Simulation summary

Crystal; Space group; Method; Result
B2TeS2; No. 2; r2SCAN+rVV10; "theoretical density 3.63 g/cm³; E_compound − E_competing phases 25 meV/atom; cohesive energy Ec 4.62 eV per atom"
Ta3Te; No. 63; r²SCAN; "theoretical density 11.35 g/cm³; E_compound − E_competing phases 132 meV/atom; cohesive energy Ec 6.61 eV per atom; D(EF) 0.84 per eV per atom"
RhFeLa2Te6; No. 13; r2SCAN+rVV10; "theoretical density 7.05 g/cm³; E_compound − E_competing phases 180 meV/atom; cohesive energy Ec 4.37 eV per atom; D(EF) 0.31 per eV per atom"
Pd4H3; No. 221; DFT-LDA; "theoretical density 11.15 g/cm³; E_compound − E_competing phases 9 meV/atom; D(EF) 0.32 per eV per atom"
CoNiSeS3; No. 4; r²SCAN; "theoretical density 5.25 g/cm³; E_compound − E_competing phases 34 meV/atom; cohesive energy Ec 3.85 eV per atom; D(EF) 0.24 per eV per atom"
OsMg2Tl3O9; No. 165; HSE; "theoretical density 9.34 g/cm³; E_compound − E_competing phases 32 meV/atom"
In5AsP4; No. 82; r2SCAN+rVV10; "theoretical density 4.94 g/cm³; E_compound − E_competing phases 1 meV/atom; cohesive energy Ec 3.40 eV per atom"
RuAu2O6; No. 2; r2SCAN+U; "theoretical density 6.67 g/cm³; E_compound − E_competing phases 183 meV/atom; D(EF) 0.29 per eV per atom"
TaZrN3; No. 1; r²SCAN; "theoretical density 8.43 g/cm³; E_compound − E_competing phases -25 meV/atom; cohesive energy Ec 7.15 eV per atom"
Ti3MgSe6; No. 11; r2SCAN+rVV10; "theoretical density 5.01 g/cm³; cohesive energy Ec 4.58 eV per atom; D(EF) 0.234 per eV per atom"
YLa2Se; No. 129; r²SCAN; "theoretical density 5.61 g/cm³; cohesive energy Ec 4.62 eV per atom; D(EF) 0.782 per eV per atom"
BiGa5P4; No. 31; r2SCAN+rVV10; "theoretical density 5.28 g/cm³; E_compound − E_competing phases 31 meV/atom; cohesive energy Ec 3.57 eV per atom; D(EF) 0.08 per eV per atom"
FePtInO5; Cc; r2SCAN+U; "theoretical density 8.00 g/cm³; E_compound − E_competing phases 124 meV/atom"
Nb2CaS6; No. 2; r²SCAN; "theoretical density 3.25 g/cm³; E_compound − E_competing phases 67 meV/atom; cohesive energy Ec 4.94 eV per atom; D(EF) 0.22 per eV per atom"
AsTeF; No. 3; r2SCAN+rVV10; "theoretical density 5.40 g/cm³; E_compound − E_competing phases 17 meV/atom; cohesive energy Ec 3.16 eV per atom"
Ti2LaN3; No. 139; r²SCAN; "theoretical density 5.88 g/cm³; E_compound − E_competing phases 239 meV/atom; cohesive energy Ec 6.18 eV per atom; D(EF) 0.73 per eV per atom"